First-principles data

## Mg at the Σ9 (221)[1-10] symmetric tilt grain boundary in bcc Mo, one solute atom per 0.89 nm²
RPBE results
remark: the same calculation in r2SCAN missed its lab check
segregation energy at the most stable site, relative to a substitutional site in bulk Mo (negative = favorable segregation): -0.91 eV